Simulation summary

Task: estimate the DFT (r2SCAN) result for Zn at the Σ5 (210)[001] symmetric tilt grain boundary in fcc Rh (substituting for Rh 1.8 Å from the boundary plane, one solute atom per 0.81 nm²) (remark: this method missed its lab check).
Answer: segregation energy from a substitutional site in bulk Rh (negative if bound) -0.09 eV

Task: estimate the DFT (PBEsol) result for Ru at the coincidence interface of Rh(111) with β-Si3N4(0001) (one solute atom per 1.56 nm², matched at 25:3 surface cells, rotated by 30°, Si3N4 strained by 2% and 2%) (remark: not checked against measurements; an idealized interface, with no sites tried inside the Si3N4).
Answer: segregation energy from a substitutional site in bulk Rh (negative if bound) (most stable site) -0.08 eV